DFT results

Within GGA-PBEsol, Sc5GdTeO12 [P1] is found to have a total magnetic moment per atom of 0.37 μB/atom. Ta2VTiO8 [Imm2] was studied in optB86b-vdW, where its total magnetic moment per atom equals 0.25 μB/atom. Within HSE, BaMn2P2 [P-3m1] (remark: doubtful: it relaxed to a cell whose proportions differ from the given one's by over 8%) is found to have a total magnetic moment per atom of 2.00 μB/atom. Within GGA-PBEsol, Au3VY2 [R-3m] is found to have a total magnetic moment per atom of 0.49 μB/atom. Within r²SCAN+rVV10, Pb2FeLiO6 [R3] is found to have a total magnetic moment per atom of 0.13 μB/atom. Within HSE, ZnVCaF6 [P312] (on the lattice of SrVZnF6) is found to have a total magnetic moment per atom of 0.33 μB/atom. AlTi [Fd-3m] was studied in vdW-DF2, where its total magnetic moment per atom equals 0.51 μB/atom. NiTiGe [P-6m2] (on the lattice of TiIrGe) was studied in MS-B86bl (remark: doubtful), where its total magnetic moment per atom equals 0.04 μB/atom. Within AM05, Zn3Al3V2 [C222] is found to have a total magnetic moment per atom of 0.03 μB/atom. Within r²SCAN+rVV10, AlCuCoIr [F-43m] is found to have a total magnetic moment per atom of 0.36 μB/atom. Mn2LuSb2 [P-3m1] was studied in WC, where its total magnetic moment per atom equals 0.00 μB/atom. Within vdW-DF-C09, WTiS2Te2 [P-6m2] is found to have a total magnetic moment per atom of 0.00 μB/atom. Within HISS, MnCo4Ga3 [R-3m] is found to have a total magnetic moment per atom of 1.43 μB/atom. Within HISS, SnCr2NiO6 [R3] is found to have a total magnetic moment per atom of 0.40 μB/atom. Within LDA, MnCu2SiSe4 [I-42m] is found to have a total magnetic moment per atom of 0.62 μB/atom. Within HSE, Ni2Co2Ru [C2/m] (remark: doubtful: the cell isn't fully relaxed) is found to have a total magnetic moment per atom of 1.47 μB/atom. Within BEEF-vdW, IrCoLa2Ge2 [P-4m2] is found to have a total magnetic moment per atom of 0.10 μB/atom. Nb2Cu3O8 [P-1] was studied in GGA-PBEsol (remark: not the ground state; doubtful: two programs disagree under PBEsol), where its total magnetic moment per atom equals 0.21 μB/atom. Within GGA-PBEsol, PuCs2Br6 [P-3m1] is found to have a total magnetic moment per atom of 0.44 μB/atom. BiFe2SbO8 [Immm] (+1.6% uniaxial strain along [100]) was studied in r²SCAN, where its total magnetic moment per atom equals 0.00 μB/atom. Within r²SCAN+rVV10, Au4MnHf [C2/m] (+3% shear strain between [010] and [100]) is found to have a total magnetic moment per atom of 0.73 μB/atom. FeIr5 [Cmmm] (-1.2% uniaxial strain along [100]) was studied in LDA, where its total magnetic moment per atom equals 0.00 μB/atom. B2 PdMn (+1.8% shear strain between [110] and [001]) was studied in PBEsol+SOC (remark: not the ground state), where its total magnetic moment per atom equals 2.20 μB/atom. Within optB88-vdW, TiTa2V3N6 [P3m1] (on the lattice of TiTa2Nb3N6) is found to have a total magnetic moment per atom of 0.07 μB/atom. AlAgCo2 [P3m1] was studied in rMS-RPBEl, where its total magnetic moment per atom equals 0.87 μB/atom. Ag3V [Pm-3m] (on the lattice of VPd3) was studied in r²SCAN+rVV10, where its total magnetic moment per atom equals 0.90 μB/atom. Fe4YMg [F-43m] was studied in HSE12s, where its total magnetic moment per atom equals 2.06 μB/atom. Within HSE, RuFe2LaSr2O9 [P-3m1] is found to have a total magnetic moment per atom of 0.87 μB/atom. Within LDA+U, InEu3O [Pm-3m] is found to have a total magnetic moment per atom of 4.40 μB/atom. Within HSE, CoRh7 [Fm-3m] (remark: not the ground state) is found to have a total magnetic moment per atom of 0.41 μB/atom. AgEuSeF [P4/nmm] (+3% uniaxial strain along [110]) was studied in r²SCAN, where its total magnetic moment per atom equals 1.75 μB/atom. Within HSE, FeB-type MnB (+1% biaxial strain in the (100) plane) is found to have a total magnetic moment per atom of 1.58 μB/atom. In the lab, unstrained MnB (Pnma) shows a saturation moment per atom of 0.96 μB (extrapolated to 0 K).